Simulation summary

compound & space group & theory & result \\
\hline
Ti2Mn2Ir2GaAl & #21 & DFT (r2SCAN) & elastic modulus c44 128 GPa; elastic modulus c55 117 GPa; elastic modulus c66 117 GPa \\
HfZr4TiSi4 & P4/m & DFT (r2SCAN) & electron occupation of the 3p subshell per silicon atom 3.0; mean energy of the filled silicon 3p states measured from the Fermi level -3.07 eV \\